Calculated properties

* Si3Ge2Sn in I-4m2: r2SCAN (remark: without LO-TO splitting) highest optical phonon frequency at Γ 461 1/cm
* Na2Ag2ThS4 in C2/m: r2SCAN Na-site bond length averaged over the 11 nearest neighbours 3.368 angstrom
* NbRhAu in I4mm: HSE06 density of states within about 0.2 eV of the Fermi energy 0.479 states/eV per atom, average Fermi velocity 4.404 10⁵ m/s
* Nb2Co2GaBi in I-42d: HSE06 crystal density 9.689 g/cm³, mean distance to the closest neighbouring atom 2.463 angstrom, a-axis length 5.851 angstrom, lattice constant c 11.66 angstrom, average bond length from Bi to its 4 closest atoms 2.570 angstrom
* CuGa3As2Te2 in P-4m2, (110) biaxial strain, ε = +0.5%: r2SCAN (remark: without LO-TO splitting) highest optical phonon frequency at Γ 257 1/cm
* MgCdZnTe3 in R3m: PBEsol lowest q = 0 optical phonon frequency ν_opt (minus sign if imaginary) 27.94 1/cm
* MgCd2ZnO4 in R3m: optB86b-vdW (remark: doubtful: the gap is so narrow that the bands may be inverted) directional harmonic mean hole mass ⟨1/mh*⟩⁻¹ 0.332 m0
* CaPdF5 in C2/c: r²SCAN+SOC mean atomic volume 15.3 Å³ per atom
* Ag3VTe4 in P-43m, (110) biaxial strain, ε = +1%: PBEsol strain energy 0.622 meV atom⁻¹, mean in-plane stress σ∥ (positive = tensile) 0.322 GPa
* ZrNbRu2 in P4/mmm: LDA density of states within about 0.2 eV of the Fermi energy 0.944 states/eV per atom, average Fermi velocity 2.926 10⁵ m/s
* Au2Ge2BiSb in Pm: TM (remark: doubtful: it includes the strain energy of another functional's geometry) formation energy per atom 0.10 eV atom⁻¹
* LiBrF2 in P6_3/mmc: PET-MAD-S 1.6 (machine-learned potential) lowest q = 0 optical phonon frequency ν_opt (minus sign if imaginary) -53.42 1/cm